Ga2O3 in the amorphous phase, Ga atom (bonded to 4 O; to 5 O without the defect; 3.98 Å from the defect) at an O vacancy (charge +2; the missing O was bonded to 3 Ga; nearest metals Ga at 2.4 Å, Ga at 2.5 Å, Ga at 2.7 Å, Ga at 3.1 Å and Ga at 3.7 Å) by LAK on r²SCAN geometries (remark: such values missed their lab check; a learned potential made the glass; includes a lasting rearrangement of the glass) -> C_Q(⁷¹Ga) 30.5 MHz
In-Ga-Zn oxide (amorphous, 1:2:1 metal atomic ratio), Ga atom (bonded to 4 O; 3.38 Å from the defect) at interstitial H (charge +1; as a hydroxyl; nearest metals Zn at 2.4 Å, Ga at 2.4 Å, In at 2.6 Å, In at 2.6 Å and In at 2.7 Å) by HSE06 on r²SCAN geometries (remark: such values missed their lab check; a learned potential made the glass) -> C_Q(⁷¹Ga) 17.5 MHz
non-crystalline Ga-Zn oxide of metal composition Ga:Zn = 2:1, Ga atom (bonded to 4 O at 1.82 to 1.87 Å), sample 7, generated by quenching, no defect introduced by r2SCAN meta-GGA (remark: such values missed their lab check; a learned potential made the glass) -> C_Q(⁷¹Ga) -14.5 MHz, asymmetry parameter η of the electric field gradient tensor 0.68
amorphous Ga-Zn oxide (Ga:Zn = 1:1), Ga atom (bonded to 4 O; 3.79 Å from the defect) at an O vacancy holding one H (charge -1; as H on metal; the missing O was bonded to 2 Ga and 1 Zn; nearest metals Zn at 1.7 Å, Ga at 1.9 Å, Zn at 2.5 Å, Zn at 3.0 Å and Ga at 3.1 Å) by LAK on r²SCAN geometries (remark: such values missed their lab check; a learned potential made the glass; metals trap two of the electrons; includes a lasting rearrangement of the glass; the sign means little, as η is near 1) -> C_Q(⁷¹Ga) 18.2 MHz
non-crystalline In-Ga oxide of metal composition In:Ga = 1:5, Ga atom (bonded to 4 O; 2.81 Å from the defect) at interstitial H (charge +1; as a hydroxyl; nearest metals Ga at 2.5 Å, Ga at 2.6 Å, In at 2.8 Å, Ga at 2.8 Å and Ga at 2.8 Å) by LAK on r²SCAN geometries (remark: such values missed their lab check; a learned potential made the glass; includes a lasting rearrangement of the glass) -> C_Q(⁷¹Ga) 18.1 MHz
non-crystalline Ga-Zn oxide of metal composition Ga:Zn = 5:1, Ga atom (bonded to 6 O; 3.63 Å from the defect) at an O vacancy with two H 2.7 and 4.2 Å away (charge +2; as one H on metal and a hydroxyl; the missing O was bonded to 3 Ga; the metals nearest to the vacant site are Ga at 2.0 Å, Ga at 2.1 Å, Ga at 2.4 Å, Ga at 2.8 Å and Ga at 3.4 Å) by HSE06 on r²SCAN geometries (remark: such values missed their lab check; a learned potential made the glass) -> C_Q(⁷¹Ga) 18.9 MHz
In-Ga-Zn oxide (amorphous, 1:4:1 metal atomic ratio), Ga atom (bonded to 4 O; to 6 O without the defect; 2.00 Å from the defect) at an O vacancy (charge 0; the missing O was bonded to 3 Ga; nearest metals Ga at 1.4 Å, Ga at 1.7 Å, Ga at 2.0 Å, Ga at 3.3 Å and Ga at 3.7 Å) by r2SCAN meta-GGA (remark: such values missed their lab check; a learned potential made the glass; includes a lasting rearrangement of the glass) -> C_Q(⁷¹Ga) -12.3 MHz, asymmetry parameter η of the electric field gradient tensor 0.64
amorphous In-Ga oxide (In:Ga = 1:2), Ga atom (bonded to 5 O; 3.47 Å from the defect) at an O vacancy with two H 3.5 and 4.1 Å away (charge 0; as two H on metals; the missing O was bonded to 1 In and 2 Ga; the metals nearest to the vacant site are Ga at 2.0 Å, In at 2.0 Å, Ga at 2.3 Å, In at 3.0 Å and In at 3.5 Å) by r2SCAN meta-GGA (remark: such values missed their lab check; a learned potential made the glass) -> C_Q(⁷¹Ga) 14.2 MHz, asymmetry parameter η of the electric field gradient tensor 0.07